Computed values

m-HfO2, C_O–La_Hf complex, charge 0, spin 1/2, on the O site with 4 Hf at a mean 2.20 Å, about C1 symmetry, nucleus: O with 4 Hf at 2.20 to 2.22 Å, 2.7 Å from the atom with the most spin by PBEsol on HSE06 geometries -> isotropic ¹⁷O hyperfine constant A_iso -4.62 MHz, axial component of the ¹⁷O hyperfine tensor, (A∥ − A_iso)/2 -2.44 MHz, oxygen-17 quadrupole coupling constant (QCC) 0.66 MHz, net spin within the atom's Voronoi cell 0.015 electrons
amorphous oxide with a metal composition of In:Ga:Zn = 5:1:6, O atom (bonded to 1 In, 1 Ga and 2 Zn; 2.19 Å from the defect) at interstitial H (charge +1; as a hydroxyl; nearest metals Zn at 2.4 Å, Ga at 2.6 Å, Zn at 2.6 Å, Zn at 2.7 Å and In at 2.8 Å) by r²SCAN (remark: such values missed their lab check; a learned potential made the glass) -> nuclear quadrupole coupling constant C_Q of ¹⁷O -3.10 MHz, EFG asymmetry parameter η 0.20
vacancy on the C site near the interface of SiO2 on the polar faces of 4H-polytype SiC, model 3, 1.2 Å deep in 4H-SiC from interface 1, SiO2 on the (0001) Si face, 4-fold Si-coordinated site by HSE (remark: one site in one model; not converged with the cell's size; this method missed its lab check) -> defect effective U parameter centered on charge state -1 0.09 eV
cubic Sc2O3, Ge_i defect, at the energy minimum of the migration path by GGA-PBEsol (remark: not checked against measurements) -> P_min (q = +4, E_F at VBM), lowest principal value of the elastic dipole tensor P_ij (P > 0 for expansion) 13.5 eV, elastic dipole P_mid (intermediate eigenvalue, positive for outward expansion of the crystal), charge +4, E_F = VBM 13.5 eV, elastic dipole tensor, max. principal value (q = +4, E_F at VBM, > 0 for expansion) 16.2 eV
clean Mo(110) + 14.3 H/nm², recoil ejection of MoH from the surface, MoH with its shared ligands kicked outward normal to the surface, its Mo bonded to 10 surface Mo and 2 surface H atoms, its H atoms making 2 bonds to surface Mo, Mo 1.08 Å under the uppermost atom, 0.84 nm², 0 K, one run at 8.426 eV recoil, fragment being the kicked atoms carrying any ligands that held on, minus any that split away by r2SCAN molecular dynamics -> surface-normal kinetic energy of the escaping fragment at 144.26 fs 0.68 eV, surface-normal kinetic energy of the escaping fragment at 194.8 fs 0.38 eV
(010)-oriented β-Ga2O3 with a hydroxylated surface (terminal OH: 5.8 × 10¹⁴ cm⁻², bridging OH: 5.8 × 10¹⁴ cm⁻²), C atom (in C11H25HfN3; bonded to 3 H and N; C-N 1.47 Å) of reacted HfCp(NMe2)3 (turned into C11H25HfN3 (with H2 from the slab, on O)), 0.73 nm⁻² coverage by HSE06 ΔSCF on r2SCAN+rVV10 geometries (remark: not checked against measurements; other products may be lower) -> XPS C 1s chemical shift referenced to C bonded to 3 H and one N in gaseous tris(dimethylamido)cyclopentadienylhafnium 1.01 eV
α-phase Ga2O3 (R-3c) where Sn occupies 1.56% of the Ga sites, dopant density 6.5 × 10²⁰ cm⁻³, periodic array of neutral dopants, at the undoped r2SCAN lattice, site symmetry 3 by r²SCAN (remark: not checked against measurements) -> mean nearest-neighbour distance of tin 2.057 angstrom, smallest interatomic separation between Sn and its nearest neighbors (NN) 2.007 angstrom, longest Sn nearest-neighbor bond length 2.106 angstrom, Sn displacement from the substitutional site 0.01 angstrom, mean undoped-host bond length at the substitution site 1.999 angstrom
amorphous In-Zn mixed oxide with a molar In-to-Zn ratio of 2:1, O atom (bonded to 2 In and 1 Zn; to 2 In and 2 Zn without the defect; 3.45 Å from the defect) at an O vacancy (charge +2; the missing O was bonded to 3 In; nearest metals In at 2.1 Å, In at 2.5 Å, In at 2.8 Å, Zn at 3.0 Å and Zn at 3.3 Å) by r²SCAN (remark: not checked against measurements; a learned potential made the glass; includes a lasting rearrangement of the glass; without the cell's charged background, about 0.2 eV higher per unit of positive charge; with the core hole its sign may differ) -> O 1s binding energy shift in the initial-state approximation, relative to the O mean in the pristine film 0.15 eV, initial-state ΔBE(O 1s) vs. the same atom without the defect 0.07 eV
cubic ZrN [Fm-3m, #225], vanadium interstitial migration by r²SCAN -> Bader charge on V at the saddle point 0.65 e, V magnetic moment at the saddle point 0 μB, relaxation volume at the saddle point 19.3 Å^3, shortest V-N interatomic distance at the saddle point 1.90 angstrom, shortest V-Zr interatomic distance at the saddle point 2.06 angstrom
InGaZnO4 quenched into the amorphous state at 3 K ps⁻¹, Zn atom (bonded to 4 O; to 5 O without the defect; 2.37 Å from the defect) at an O vacancy holding one H (charge -1; as H on metal; the missing O was bonded to 2 In and 2 Zn; nearest metals In at 1.7 Å, Zn at 1.9 Å, In at 2.1 Å, Zn at 2.4 Å and Ga at 3.4 Å) by r²SCAN (remark: not checked against measurements; a learned potential made the glass; it may ionize in a larger cell; metals trap two of the electrons, and in HSE06 such forms are almost never as stable as charge +1; without the cell's charged background, about 0.2 eV higher per unit of positive charge; with the core hole its sign may differ) -> Zn 1s binding energy shift in the initial-state approximation, relative to the Zn mean in the pristine film 0.11 eV, initial-state ΔBE(Zn 1s) vs. the same atom without the defect 0.56 eV
gas-phase oxidative addition of Si2H6 to IrH(PF3)3 to form IrH(SiH3)2(PF3)3 by ωB97X-D3(BJ) -> product-state d_Si–Si of the scissile bond after cleavage 3.07 angstrom, MBO of the cleaved Si–Si bond in the product 0.17, shorter new Ir-Si bond length in the product 2.42 angstrom, Ir-Si Mayer bond order of the shorter new bond in the product 0.71, equilibrium Ir-Si distance of the longer new bond in the product 2.43 angstrom, product-state Mayer bond order of the longer Ir-Si bond formed 0.77
amorphous oxide with a metal composition of In:Ga:Zn = 2:3:1, Ga atom (with a share of the trapped electrons; neighbours O at 1.86, 1.93 and 1.94 Å; nearest metal Ga at 2.49 Å; 3.1 Å from the defect) at interstitial H (charge -1; as a hydroxyl; nearest metals In at 2.3 Å, Ga at 2.5 Å, Ga at 2.6 Å, Ga at 2.7 Å and Zn at 3.0 Å) by r²SCAN (remark: such values missed their lab check; a learned potential made the glass; metals trap two of the electrons, and in HSE06 such forms are almost never as stable as charge +1; includes a lasting rearrangement of the glass) -> C_Q (e²qQ/h) of ⁷¹Ga -24.0 MHz, EFG asymmetry parameter η 0.70
splitting of Co(CO)4* into Co(CO)3* and CO* on the silicon-terminated (111) face of CoSi2 already carrying 5.4 adsorbed cobalt atoms per square nanometer, in-plane cell area 1.12 nm² by optB88-vdW//rev-vdW-DF2 (remark: the same calculation in rev-vdW-DF2 missed its lab check on clean surfaces' barriers; an adsorbed state may be short-lived; it may split as it lands; the program warned about an electronic state; no saddle, as the path falls straight to the products) -> proposed-path barrier height above the adsorbed initial state 0.02 eV
Si2N2O [Cmc21], F on O's site next to F on O's site, charge -1, spin 1/2, about Cs symmetry, nucleus: F with 2 Si at 1.89 to 1.92 Å, part of the defect, 1.89 Å from the atom with the most spin by HSE (remark: this charge is never the stable one) -> net spin within the atom's Voronoi cell 0.091 electrons, l = 0 projected spin population in the atom's PAW sphere 0.004 electrons, local p-channel spin population (PAW-sphere projection) 0.065 electrons
amorphous In-Ga mixed oxide with a molar In-to-Ga ratio of 2:1, In atom (bonded to 5 O; 3.05 Å from the defect) at an O vacancy holding one H (charge +1; as H on metal; the missing O was bonded to 2 In and 1 Ga; nearest metals Ga at 1.9 Å, In at 2.1 Å, In at 2.4 Å, Ga at 3.0 Å and In at 3.1 Å) by LAK on r2SCAN geometries (remark: such values missed their lab check, which had only other elements; a learned potential made the glass) -> quadrupole coupling constant C_Q of ¹¹⁵In -178 MHz
8-formula-unit perovskite SrZrO3 cell containing 2 Na in place of Sr and 1 vacant O site, most stable configuration found, stress-free, Pm symmetry, pseudocubic setting (a ≤ b ≤ c) by PBEsol on r2SCAN+rVV10 geometries (remark: this method missed its lab check) -> optical relative permittivity parallel to a 4.54, optical dielectric constant along the b axis 4.54, optical dielectric constant along the c axis 4.44
clean NiSi(010) (Pnma setting, b the shortest axis), C atom (bonded to H, 2 C and Mg; one of 5 alike) of adsorbed MgCp2 (with a ligand detached from its metal), 0.89 nm⁻² coverage by RPBE ΔSCF on r2SCAN+rVV10 geometries (remark: not checked against measurements; the thin slab distorts; the surface is metastable, as it has a lower form; partly dissociated, with a bond stretched by over 18%; at best metastable, as a reacted form is lower; a charge-transfer final state, so the main line may lie higher) -> core-level C 1s binding-energy shift (relative to C bonded to H, 2 C and Mg in gaseous MgCp2, after adding the adsorbate-free surface's work function) -1.00 eV
Ru_4/α-cristobalite SiO2(101), Cl coverage 4.9 per nm², lowest-energy structure found, unreacted with the surface by GGA-PBEsol (remark: the same calculation in r2SCAN+rVV10 missed its lab check; may include a change of the surface itself; rests on an intact structure that is metastable against reacting with the surface) -> average adatom–adatom binding energy per atom of the cluster, isolated-adatom reference (positive = attractive) 2.37 eV, detachment energy of one atom to an isolated adatom 4.42 eV, energy per atom relative to the bulk metal 3.86 eV, mean adsorption energy per atom relative to free atoms (positive = exothermic) 3.91 eV
tetragonal Al3Hf [I4/mmm, #139], free-standing [110] nanowire (d = 0.97 nm), tI8 D0₂₂ lattice, 24 atoms per period, as Al18Hf6, at 300 K, current parallel to the wire by PBEsol + non-self-consistent spin-orbit coupling on rescaled r2SCAN geometries (remark: not checked against measurements) -> Sharvin conductance 3.74 G₀, G_ballistic/A 0.395 ×10¹⁵ S/m², (G_bal/A)/(G_bal/A)_bulk 0.865, fraction of bulk conductivity at the same constant scattering time 0.322
hydroxylated wurtzite ZnO(0001), with 5.6 bridging OH per nm², reaction OH* + HCOOH → O2CH* + H2O (surface group's replacement), 1.08 nm² cell by r2SCAN+rVV10 (remark: not checked against measurements; the polar slab has an unscreened field; the product isn't quite the equation's) -> ΔE_rxn from the separated reactants to the separated products -0.99 eV, reaction energy excluding product desorption (separated reactants to adsorbed products) -2.17 eV, desorption energy of the gaseous product 1.17 eV
N out-diffusion at the Al/Ni-terminated NiAl(110) surface, 10.0 nitrogen adatoms per square nanometer (7 per cell), all left on the surface but the most weakly bound, which reaches its best buried site no deeper than 2.15 Å from its best site 2.15 to 4.3 Å down by rev-vdW-DF2 + harmonic transition-state theory (remark: not checked against measurements; the layer reconstructs the surface, and other reconstructions may be lower) -> base-10 logarithm of the rate constant in s⁻¹ at 200 °C 12.5, base-10 logarithm of the rate constant in s⁻¹ at 300 °C 12.6, base-10 logarithm of the rate constant in s⁻¹ at 400 °C 12.6
β-Si3N4, Hf_Si–V_N complex, lowest-energy structure taken separately for each charge by HSE (remark: not checked against measurements) -> P_min (q = +1, E_F at VBM), lowest principal value of the elastic dipole tensor P_ij (P > 0 for expansion) 1.6 eV, elastic dipole P_mid (intermediate eigenvalue, positive for outward expansion of the crystal), charge +1, E_F = VBM 9.1 eV, elastic dipole tensor, max. principal value (q = +1, E_F at VBM, > 0 for expansion) 13.7 eV
polar Pca2₁ phase of Hf0.25Zr0.75O2 with 3.12 cat.% Ti, mechanically free, single Zr24Hf7TiO64 SQS, monodomain, long axis as 1, polarization as 3, sign of P taken from the fluorite reference by r2SCAN+rVV10 -> clamped-ion piezoelectric stress constant e33 0.66 C/m², internal-strain term of e33 -2.42 C/m², clamped-ion elastic constant C33 431 GPa
decomposition of HCHO* into CH2* and O* over Ru(0001) with MeCp preadsorbed at 1.9 × 10¹⁴ cm⁻², in-plane cell area 1.59 nm² by harmonic transition-state theory on r2SCAN+rVV10//rev-vdW-DF2 (remark: the same calculation in rev-vdW-DF2 missed its lab check on clean surfaces' barriers; any barrier to entering the layer is left out) -> log10(reaction probability per collision from the gas) at 300 °C, site blocking by the layer ignored 0.0